{"compound": "PH₃ adsorbed on the clean β-Ga₂O₃(010) surface", "system": "not dissociated, surface concentration 0.73E14 cm-2", "method": "r2SCAN+rVV10", "remark": "the surface is metastable, as it has a lower form", "shortest bond from adsorbate P to surface Ga [Å]": 2.42, "largest change in P-H bond length on adsorption [Å]": -0.020}